[PBEsol] CsNaH₂O₂ (space group Pm): mean distance between the cesium site and the 15 closest atoms = 3.241 angstrom